Pb2SeTe [P4/mmm] (at 1.5 GPa) was studied in r2SCAN, where its G_Hill equals 29.20 GPa, its VRH Young's modulus equals 73.94 GPa, its elastic stiffness constant C11 equals 90.83 GPa, its elastic stiffness constant C12 equals 57.12 GPa and its elastic stiffness constant C13 equals 10.16 GPa. Within PET-OMat-S (machine-learned potential), lithium manganese cobalt phosphide (Li2MnCoP2) [P-4m2] is found to have an elastic stiffness constant C44 of 35.69 GPa.